First-principles data

With HSE06, we obtain for Ta₃Pb₂CsO₁₀ (#123) a heat of formation of -2.43 eV/atom.